formula & case & functional & d$_{min}$(H_ads-Zr_surf) [Å] & d$_{min}$(Si_ads-O_surf) [Å] & largest-magnitude change in Si-H bond length on adsorption (signed) [Å] & largest-magnitude change in Si-N bond length on adsorption (signed) [Å] & largest-magnitude change in C-N bond length on adsorption (signed) [Å] \\
\hline
SiH$_3$(NiPr$_2$)/m-ZrO$_2$(-111) (clean surface) & adsorbed without dissociation, 0.75/nm² & r2SCAN+rVV10 & 2.07 & 1.71 & 0.157 & 0.045 & 0.033 \\